Simulation summary

With scalar-relativistic r2SCAN, we obtain for an isolated pair of neutral Pd and Lu atoms (lowest electronic state found, positive if the Lu end is positive) an electric dipole moment at an internuclear distance of 1.4 Å of 1.11 D, an electric dipole moment at an internuclear distance of 1.5 Å of 1.15 D, an electric dipole moment at an internuclear distance of 1.6 Å of 1.31 D, an electric dipole moment at an internuclear distance of 1.8 Å of 1.81 D, an electric dipole moment at an internuclear distance of 2 Å of 2.25 D and an electric dipole moment at an internuclear distance of 2.2 Å of 2.55 D.

Calculations on the reaction AlCpI2* → AlCpI* + I* on Al-terminated θ-CuAl2(001) with rev-vdW-DF2 yield a length of the breaking Al-I bond in the transition state of 4.48 Å, an imaginary frequency of the transition state (magnitude, rigid slab) of 9 cm-1, a net adsorbate charge at the transition state from Bader analysis of -1.24 e and a ΔE$_{ZPE}$‡ for the forward reaction of 0.00 eV.

Calculations on gaseous IrF5 (name: iridium pentafluoride) with ωB97M-V without VV10//ωB97X-D3(BJ) yield a permanent electric dipole moment of 1.29 D.

Calculations on the gas-phase reaction AsI3 → AsI2 + I with PBE0-D3(BJ) yield a ΔH$_{diss}$(298 K) of the bond of 183.2 kJ/mol and an entropy of reaction at 298 K and 1 bar of 138 J/(mol K).

Calculations on the reaction MoCl5 → MoCl4* + Cl* at a full inhibitor layer of butanethiol (bound by BuSH + OH* → C4H9S* + H2O; 3.3 per nm²) on amorphous HfO$_{2}$ with 6.7 OH/nm² (1.19 nm² surface unit cell) with r2SCAN+rVV10 (remark: not checked against measurements; one patch of a glass that a learned potential made; other bonds change too) yield a ΔE, separated reactants → adsorbed products of -0.79 eV.

Calculations on polar orthorhombic (Pca21) ZrO$_{2}$ with Sc on 6.25% of the cation sites and compensating vacancies on 1.56% of the O sites (uniform switching with polar-spacer interchange, (111) film, ε$_{biax}$ = -1%, one quasirandom Zr$_{30}$Sc$_{2}$O$_{63}$ cell) with r2SCAN meta-GGA (remark: the same calculation in r2SCAN+rVV10 missed its lab check; real films switch at far lower fields) yield an intrinsic coercive field from max. dE/dP along the path, forward switching of 8.4 MV/cm and an intrinsic coercive field from the maximum slope of the switching path, backward of 7.0 MV/cm.

With rev-vdW-DF2//r2SCAN+rVV10, we obtain for the reaction N-H* + AlMe2(OiPr) → N-AlMe(OiPr)* + CH4 (first ligand exchange) on β-Si$_{3}$N$_{4}$(0001) terminated with 6.0 NH$_{2}$ and 6.0 NH groups per nm² (surface cell area 1.50 nm²) (remark: not checked against measurements) a precursor-state adsorption energy before reaction (negative = bound) of -1.58 eV, a net reaction energy including product desorption, from separated reactants to separated products of -1.39 eV, an energy of the separated products relative to the separated reactants, at the best site found of -2.05 eV, a reaction energy ΔE, separated reactants → adsorbed products (before desorption) of -1.53 eV and a desorption energy of the gaseous product of 0.14 eV.

With dielectric-dependent range-separated hybrid r2SCAN, we obtain for vanadium on W's site in free-standing monolayer WSSe (Janus 2H) (remark: depends on the cell's size; such values missed their lab check) a transition level ε(+1/0) measured from the VBM of 0.17 eV, a transition level ε(+1/0) measured down from the CBM of 2.59 eV and a defect level ε(+1/0) with respect to the vacuum level of -5.94 eV.